First-principles data

According to PET-MAD-S 1.6 (machine-learned potential), Cu4HgSn (C2/m, No. 12) has a bulk modulus B of 107 GPa.
At the PET-OMAD-S (machine-learned potential) level, AgGa3AsPSe2 (P2, No. 3) (P2 configuration) shows a bulk modulus B of 63 GPa.
At the DFT-r2SCAN level, La3CuZrS7 (P63, No. 173) shows a bulk modulus B of 56 GPa.
According to DFT-PBEsol, La2RhIn4Ge2 (I4/mmm, No. 139) has a bulk modulus B of 77 GPa.